DFT results

a-InGaZnO4 obtained at a quenching rate of 270 K ps⁻¹, O atom (bonded to 1 In and 2 Ga at 1.78 to 2.05 Å), defect-free quenched configuration #8
functional: r²SCAN with semicore states
remark: such values missed their lab check; a learned potential made the glass; the sign means little, as η is near 1
NQCC C_Q for ¹⁷O: -5.27 MHz